{"compound": "2H-barium manganite", "space_group": "P63/mmc", "method": "r²SCAN", "E_f [eV atom⁻¹]": -2.62}
{"compound": "Ni4Co", "space_group": "R-3m", "method": "r²SCAN", "modulus of rigidity [GPa]": 106, "E [GPa]": 273}
{"compound": "B1 lead sulfide", "system": "point defect H_i", "method": "a hydrogen-like model (on r2SCAN+rVV10's band mass)", "remark": "a hydrogen-like estimate", "HSE06 donor ionization energy [eV]": 0.00, "HSE06-calculated depth ΔE of the deepest defect level from the closer of Ec and Ev [eV]": 0.00}
{"compound": "ordered Hg0.5Cd0.5Te", "space_group": "R3m", "system": "point defect Ag_i", "method": "r2SCAN+rVV10", "E_bind (single Ag interstitial) [eV]": -1.17, "V(host + one Ag atom) − V(host) [Å³]": 19.8}